DFT results

rSCAN predicts that Hf3ZrSe2S2Te4 [Cm] (remark: doubtful: it includes the strain energy of another functional's geometry) has an excess enthalpy over a mechanical mixture of Cm Hf3ZrSe4Te4 and Cm Hf3ZrS4Te4 of 0.386 meV atom⁻¹.
PET-OMat-S (machine-learned potential) gives a C_Mo^{×} center (site 1 of 2) in MoSi2C3 [P3m1] (48-atom cell, from the pure elements) an E_f of 2.0 eV.
GGA-PBEsol predicts that a neutral H interstitial in Na2Cu2TeO6 [C2/m] (33-atom cell, from the pure elements) has an E_f of -0.3 eV.
r²SCAN predicts that an As_C center (site 1 of 2) in CSi3 [P3m1] (1 in 8) has a lattice constant a of 3.498 Å, a lattice constant c of 11.70 Å, an average distance from the dopant site to its 4 nearest neighbors of 2.383 Å and a change in average atomic volume of 5.255 %.
DFT-LDA gives Bi substituting for Pb in ScPb2TaO6 [Amm2] (1 in 6) (remark: doubtful: it includes the strain energy of another functional's geometry) a ΔE_sub of 1.5 eV.
r²SCAN gives the (10-10) surface of manganese bismuth (MnBi) [P6_3/mmc] (7.3 Å film) (remark: doubtful: it includes the strain energy of another functional's geometry) a specific surface energy of 0.6 J/m^2.
GGA-PBEsol predicts that the AuAgAl(11-20) surface [R3m] (5.9 Å film) has a density of states within about 0.2 eV of the Fermi energy of 0.301 states/eV per atom.
DFT-LDA gives the TiNiGe2(100) surface [Pmn2_1] (9.8 Å film) (remark: doubtful: it includes the strain energy of another functional's geometry) a specific surface energy of 1.4 J/m^2.
GGA-PBEsol gives CaZrPt6B [P4mm] a lattice constant a of 3.986 Å and a lattice constant c of 8.856 Å.
DFT-LDA predicts that a film with its surfaces parallel to the (110) planes of disilicon dinitride oxide (Si2N2O) (about 9 Å thick, with As for the outermost N) has an electron affinity (EA) of 4.7 eV.
GGA-PBEsol predicts that the Li2MgTl(110) surface [Fm-3m] (9.4 Å film) has a density of states within about 0.2 eV of the Fermi energy of 0.417 states/eV per atom.
HSE06@PBE predicts that Na3AsSe3 [P213] has a calculated width of the largest electronic gap close to EF of 2.916 eV and a calculated electronic gap between occupied and empty levels of 2.916 eV.
PBE+D3(BJ) gives Ca3PbI8 [P-3m1] a frequency of the highest optical mode at Γ in the computed cell of 209.6 cm-1 and an excess enthalpy over a mechanical mixture of P-3m1 PbI2 and P-3m1 CaI2 of 0.780 meV atom⁻¹.
PET-OMat-S (machine-learned potential) predicts that Hf2TaNbWC5 [Cm] has a G_Hill of 175.2 GPa, a Hill Young's modulus EH of 435.0 GPa, a frequency of the highest optical mode at Γ in the computed cell of 674.6 cm-1, an excess enthalpy over a mechanical mixture of C2/m Hf2TaNb2C5 and C2/m Hf2TaW2C5 of -6.726 meV atom⁻¹, a Poisson's ratio (Hill) of 0.241 and a longitudinal wave velocity of the polycrystalline aggregate of 6.395 km/s.
r²SCAN+rVV10 gives the (001) surface of SrZrO3 [Pnma] (11.5 Å film) an electron affinity (EA) of 1.8 eV.
r²SCAN gives a V_Sb^{×} center (site 3 of 5) in InAl4Sb5 [P1] (30-atom cell, from the pure elements) (remark: doubtful: it includes the strain energy of another functional's geometry) an E_f of 3.3 eV.